Calculated properties

crystal; symmetry; case; method; result
cesium calcium iodide Cs2CaI4; I4/mmm, #139; (100) face, t_film = 6.0 Å; HISS; calculated minimum direct band gap 5.367 eV
Ba4NiSbO8; P2/m; Sr substituting for Ba (site 2 of 2), 1 in 8; DFT (r2SCAN); "total magnetization of the cell 2 μ_B; maximum local spin moment 1.002 μ_B"